Y-Ni-Rh compound Y2NiRh (Pmmn), 2 + 2 superlattice; r²SCAN; cell volume per atom: 21.7 Å3/atom